Calculated properties

| Compound | Symmetry | System | Functional | Remark | Surface energy [J/m²] | measured |
|---|---|---|---|---|---|---|
| CdSc2SeS3 | R-3m | (02-21) surface | r2SCAN+rVV10 | - | 0.90 | - |
| SbSeBr | Pnma, No. 62 | (101) face | r2SCAN+D4 | - | 0.16 | - |
| V2P | Pnma, No. 62 | (210) face | r²SCAN | - | 1.87 | - |
| Al3Fe4 | I4/mmm, No. 139 | (001) face | r²SCAN | - | 1.33 | - |
| BiSc3B4O12 | R3, No. 146 | (11-23) face | r²SCAN | - | 1.08 | - |
| ThLaCsGeS2 | P3m1, No. 156 | (0001) face | r2SCAN+rVV10 | may be polar | 0.52 | - |
| ZrSrSe3 | Pnma, No. 62 | (001) face | r²SCAN | - | 0.52 | - |
| TaFeBa2O6 | Fm-3m, No. 225 | (210) face | r2SCAN+U | - | 1.30 | - |
| Zr2SrN3 | P6_3mc, No. 186 | (20-21) face | r²SCAN | - | 1.47 | - |
| YSrSi2Te6 | R3, No. 146 | (0001) face | r2SCAN+rVV10 | - | 0.14 | - |
| OsAl2 | I4/mmm | (001) surface | r2SCAN+rVV10 | - | 2.35 | - |
| AlBiO3 | Pmc2_1, No. 26 | (110) face | r²SCAN | - | 0.95 | - |
| Ga2MgGeN4 | Pmn2_1, No. 31 | (210) face | r²SCAN | - | 1.89 | - |
| NiPt3Zn4 | I4/mmm | (101) surface, no spin | r²SCAN | - | 1.47 | - |
| Sc2Si3 | Cmcm, No. 63 | (131) face | r²SCAN | - | 0.86 | - |
| Nb3Ir2B4 | Immm | (121) surface | r²SCAN | - | 2.39 | - |
| stishovite (SiO2) | P42/mnm | (110) surface | r²SCAN | - | 1.43 | SiO2 (amorphous): mean surface energy 0.259 J/m² (296 K, heat of solution) |
| Nb5N6 | P6_3/mcm, No. 193 | (10-12) face | r²SCAN | - | 1.98 | - |
| Al3In12GdF24 | Fmmm, No. 69 | (012) face | r²SCAN | perhaps lowered by a distortion | 0.01 | - |
| L12 PtNi3 | - | (221) face | r²SCAN | - | 2.11 | - |
| MoLaN3 | C2/c, No. 15 | (22-1) face | r²SCAN | - | 1.09 | - |
| Nb3SeS3 | P63/m | (11-20) surface | r2SCAN+rVV10 | - | 0.96 | - |
| YScCu4 | F-43m | (311) surface | r²SCAN | - | 1.33 | - |
| CaCoSi2 | Cmcm | (150) surface, no spin | r²SCAN | - | 1.10 | - |